Computed values

| crystal | space group | case | method | result |
|---|---|---|---|---|
| SbSe | P-3m1 | - | G0W0@HSE06 with spin-orbit coupling | signed inversion gap at the G0W0 level (negative when bands are inverted) -0.14 eV; class margin from G₀W₀ quasiparticle energies 0.14 eV; lasting inversion energy E_inv at the G_0W_0 level 0.00 eV |
| SrCdGe | Pnma | start: HSE06 | G0W0@HSE06 with spin-orbit coupling | signed inversion gap at the G0W0 level (negative when bands are inverted) 0.24 eV; lasting inversion energy E_inv at the G_0W_0 level 0.24 eV |
| NaZnBi | P63mc | - | G0W0@HSE06 with spin-orbit coupling | signed inversion gap at the G0W0 level (negative when bands are inverted) -0.41 eV; class margin from G₀W₀ quasiparticle energies 0.41 eV; lasting inversion energy E_inv at the G_0W_0 level -0.41 eV |
| PoTe2 | P-3m1 | - | G0W0@HSE06 with spin-orbit coupling | signed inversion gap at the G0W0 level (negative when bands are inverted) -0.34 eV; class margin from G₀W₀ quasiparticle energies 0.21 eV |
| Ga₄SnSb₂Te | I-42m | - | G0W0@HSE06 with spin-orbit coupling | signed inversion gap at the G0W0 level (negative when bands are inverted) 0.69 eV; class margin from G₀W₀ quasiparticle energies 0.69 eV; lasting inversion energy E_inv at the G_0W_0 level 0.69 eV |
| Y₃HfPt₄PbBi₃ | P-42m | - | G0W0@HSE06 with spin-orbit coupling | signed inversion gap at the G0W0 level (negative when bands are inverted) -0.46 eV; class margin from G₀W₀ quasiparticle energies 0.05 eV; lasting inversion energy E_inv at the G_0W_0 level 0.00 eV |
| Ge₂As₂Te₅ | P-3m1 | - | G0W0@HSE06 with spin-orbit coupling | signed inversion gap at the G0W0 level (negative when bands are inverted) 0.48 eV; class margin from G₀W₀ quasiparticle energies 0.48 eV; lasting inversion energy E_inv at the G_0W_0 level 0.48 eV |
| rock-salt stannous selenide | - | - | G0W0@HSE06 with spin-orbit coupling | signed inversion gap at the G0W0 level (negative when bands are inverted) -0.45 eV; class margin from G₀W₀ quasiparticle energies 0.45 eV; lasting inversion energy E_inv at the G_0W_0 level 0.00 eV |
| Pb₆S₅ | C2/m | - | G0W0@HSE06 with spin-orbit coupling | signed inversion gap at the G0W0 level (negative when bands are inverted) -0.13 eV; class margin from G₀W₀ quasiparticle energies 0.07 eV; lasting inversion energy E_inv at the G_0W_0 level -0.07 eV |
| GeAs₄Te₇ | P-3m1 | - | G0W0@HSE06 with spin-orbit coupling | signed inversion gap at the G0W0 level (negative when bands are inverted) 0.41 eV; class margin from G₀W₀ quasiparticle energies 0.41 eV; lasting inversion energy E_inv at the G_0W_0 level 0.41 eV |
| HgInSe | R-3m | - | G0W0@HSE06 with spin-orbit coupling | signed inversion gap at the G0W0 level (negative when bands are inverted) 1.25 eV; class margin from G₀W₀ quasiparticle energies 1.25 eV; lasting inversion energy E_inv at the G_0W_0 level 1.25 eV |
| Bi₂SnTe₄ | R-3m | - | G0W0@HSE06 with spin-orbit coupling | signed inversion gap at the G0W0 level (negative when bands are inverted) -0.12 eV; class margin from G₀W₀ quasiparticle energies 0.12 eV; lasting inversion energy E_inv at the G_0W_0 level -0.12 eV |
| Bi4As2Te3 | P-3m1 | start: HSE06 | G0W0@HSE06 with spin-orbit coupling | signed inversion gap at the G0W0 level (negative when bands are inverted) -1.02 eV |
| Ge₃As₂Te₆ | R-3m | - | G0W0@HSE06 with spin-orbit coupling | signed inversion gap at the G0W0 level (negative when bands are inverted) 0.14 eV; class margin from G₀W₀ quasiparticle energies 0.14 eV; lasting inversion energy E_inv at the G_0W_0 level 0.14 eV |
| Sb₂Po₂Te | C2/m | - | G0W0@HSE06 with spin-orbit coupling | signed inversion gap at the G0W0 level (negative when bands are inverted) 0.37 eV; class margin from G₀W₀ quasiparticle energies 0.37 eV; lasting inversion energy E_inv at the G_0W_0 level 0.37 eV |
| Bi₂Sb₂S₃ | R-3m | - | G0W0@HSE06 with spin-orbit coupling | signed inversion gap at the G0W0 level (negative when bands are inverted) -1.32 eV; class margin from G₀W₀ quasiparticle energies 0.78 eV |